First-principles data

Crystal, Space group, Method, Result
monoclinic Sc2Au2SnSi, "Pm, No. 6", r2SCAN, mean Bader charge (Sc) 1.65 e; mean Bader charge (Au) -1.59 e; mean Bader charge (Sn) -0.05 e; mean Bader charge (Si) -0.07 e
monoclinic Pr14C14Cl9, "Pc, No. 7", r2SCAN, mean Bader basin volume (Pr) 21.0 Å³; mean Bader basin volume (C) 15.4 Å³; mean Bader basin volume (Cl) 28.5 Å³
hexagonal Mg3RuRh2Sn3, "P-62m, No. 189", r2SCAN, field gradient Vzz (Mg) -0.68 ×10²¹ V/m²; field gradient's asymmetry (Mg) 0.63; quadrupole coupling size (Mg) 3.28 MHz; highest NQR line (Mg) 0.922 MHz; field gradient Vzz (Ru) 9.33 ×10²¹ V/m²; field gradient's asymmetry (Ru) 0.00
monoclinic RbCoOSe, "P2_1, No. 4", r²SCAN+rVV10, nearest neighbours (Co–O) 1.91 Å; nearest neighbours (Co–Se) 2.43 Å; nearest neighbours (Se–Se) 2.53 Å; nearest neighbours (Rb–O) 2.76 Å; nearest neighbours (Rb–Se) 3.38 Å